DFT results

Crystal, Symmetry, Theory, Theoretical E_gap [eV]
WSTe, #156, PBEsol+SOC, 0.00
CaCu4P2, #166, HISS, 0.00